{"formula": "ReMo2AuBi4O16", "sg": "No. 3", "xc": "r²SCAN", "energy of formation [eV/atom]": -1.59}
{"formula": "La4Pt6O19", "sg": "P-3m1", "xc": "r²SCAN", "mass that the first step gives off as O2 [%]": 2.9}